Task: estimate the r2SCAN+rVV10 result for strontium incorporated on the zinc sublattice (SrZn) in magnesium zinc selenide MgZnSe₂ (space group P4̄m2, no. 115) (ordered alloy).
Answer: number of unpaired spins in charge state +1 1 and number of unpaired spins in charge state 0 0.0

Task: estimate the DFT (r2SCAN) result for calcium incorporated on the yttrium sublattice (CaY) in beta-YF₃.
Answer: number of unpaired spins in charge state 0 1 and number of unpaired spins in charge state -1 0.0

Q: What does DFT (r2SCAN) give for an interstitial tantalum atom (Taᵢ) in rhombohedral BaTiO₃ (remark: the spin is unsure; a lower state may be missing; the guest may have taken a host atom's site)?
A: The number of unpaired spins in charge state +5 is 0.0, the number of unpaired spins in charge state +4 is 1 and the local magnetic moment on the Ta atom in charge state +4, within its PAW sphere is 0.00 Bohr magnetons.

Q: What does r2SCAN+rVV10 give for strontium incorporated on the indium sublattice (SrIn) in indium aluminum arsenide In₃AlAs₄ (space group P4̄3m, no. 215) (ordered alloy)?
A: The number of unpaired spins in charge state 0 is 1 and the number of unpaired spins in charge state -1 is 0.0.